* Mo3 S5 Se3 Ti1 in Cm, No. 8, N dopant on a Se site (N(Se)) (site 2 of 3), 1 in 6: GFN1-xTB (tight binding) (remark: doubtful: it relaxed to a cell whose proportions differ from the given one's by over 8%) density of states within about 0.4 eV of the Fermi level 0.445 states/eV per atom
* Au3 Ba2 Si1 in Pmm2, No. 25, neutral C interstitial (C(i)), 24-atom cell: r²SCAN density of states within about 0.4 eV of the Fermi level 0.449 states/eV per atom
* Pd1 Pt3 Si4 Sr2 in P-4m2, No. 115, neutral antisite Sr on the Pt sublattice (Sr(Pt)) (4-fold site), 30-atom cell: r²SCAN density of states within about 0.4 eV of the Fermi level 0.414 states/eV per atom
* Se1 Ta2 in P4/nmm, No. 129, As dopant on a Ta site (As(Ta)) (14-fold site), 1 in 16: r2SCAN+D3(BJ) density of states within about 0.4 eV of the Fermi level 0.537 states/eV per atom
* Ba1 Cu1 Sr2 in R3m, No. 160: HSE06 density of states within about 0.4 eV of the Fermi level 0.893 states/eV per atom
* CoNiCu2 in P-6m2: r²SCAN density of states within about 0.4 eV of the Fermi level 0.757 states/eV per atom, spin polarisation near the Fermi level -50.18 %, largest spin moment on one atom 1.937 μB
* In2 Ni1 in Fddd, No. 70: BEEF-vdW density of states within about 0.4 eV of the Fermi level 0.450 states/eV per atom
* Ag3 Cu3 Pt2 in C2/m, No. 12: LDA density of states within about 0.4 eV of the Fermi level 0.368 states/eV per atom
* Ca2Ga2Al5 in P4/mmm: vdW-DF-cx density of states within about 0.4 eV of the Fermi level 0.331 states/eV per atom
* K2CoSnO4 in I-4: PBEsol (remark: doubtful: two programs disagree under PBEsol) density of states within about 0.4 eV of the Fermi level 0.216 states/eV per atom
* Al2 Cu2 Ir1 Ni1 Ti2 in P-4m2, No. 115, Zn dopant on a Cu site (Zn(Cu)) (site 1 of 2), 1 in 8: r²SCAN density of states within about 0.4 eV of the Fermi level 0.517 states/eV per atom
* Hf1 P2 Sr1 in R3m, No. 160, neutral Li interstitial (Li(i)), 28-atom cell: r2SCAN+rVV10+SOC density of states within about 0.4 eV of the Fermi level 0.181 states/eV per atom
* Ge2 Si5 Sn5 in Pm, No. 6, Al dopant on a Si site (Al(Si)) (site 4 of 5), 20% Al: r²SCAN density of states within about 0.4 eV of the Fermi level 0.164 states/eV per atom
* Mg1 Sc1 Y2 in P4mm, No. 99: r2SCAN+SOC density of states within about 0.4 eV of the Fermi level 1.337 states/eV per atom
* Al4 Ca1 Mg1 in F-43m, No. 216, Sr dopant on a Ca site (Sr(Ca)), 1 in 8: SCAN (remark: doubtful) density of states within about 0.4 eV of the Fermi level 0.515 states/eV per atom
* N3 Ta4 in Fmmm, No. 69: r²SCAN density of states within about 0.4 eV of the Fermi level 0.296 states/eV per atom
* Hf2 N6 Nb1 Zr3 in P4mm, No. 99, C dopant on a N site (C(N)) (next to 1 Hf and 5 Zr), 16.7% C: TPSS density of states within about 0.4 eV of the Fermi level 0.288 states/eV per atom
* C1 Ge9 Si2 in P3m1, No. 156, Bi dopant on a Si site (Bi(Si)) (site 2 of 2), 1 in 6: HSE12 density of states within about 0.4 eV of the Fermi level 0.085 states/eV per atom
* Al2 C1 Ga1 in P6_3/mmc, No. 194: WC density of states within about 0.4 eV of the Fermi level 0.263 states/eV per atom
* Ba6 F1 O5 in C2/m, No. 12: HISS density of states within about 0.4 eV of the Fermi level 0.171 states/eV per atom
* Ge1 In1 La3 in Fmmm, No. 69: HSE06 density of states within about 0.4 eV of the Fermi level 0.645 states/eV per atom
* Ag2 Au3 Sn2 in C2/m, No. 12, Cd dopant on an Ag site (Cd(Ag)), 1 in 8: r²SCAN density of states within about 0.4 eV of the Fermi level 0.312 states/eV per atom
* MnNi3Zn2 in P-3m1, Al substituting for Ni (next to 1 Mn and 7 Zn), 1 in 18: SOGGA density of states within about 0.4 eV of the Fermi level 0.563 states/eV per atom, spin polarisation near the Fermi level -14.91 %, largest spin moment on one atom 3.291 μB
* rock-salt SnAs in Fm-3m: r²SCAN density of states within about 0.4 eV of the Fermi level 0.321 states/eV per atom